Computed values

According to DFT (r2SCAN), LiBaBO3 (P213) has a density of 4.24 g/cm³, an energy above competing phases of 66 meV/atom and a cohesive energy of 5.82 eV/atom.
At the hybrid DFT (HSE06) level, Zn3As2Se6 (I-43m, No. 217) shows a calculated least direct gap of 2.82 eV and a calculated band gap with spin-orbit coupling of 2.64 eV.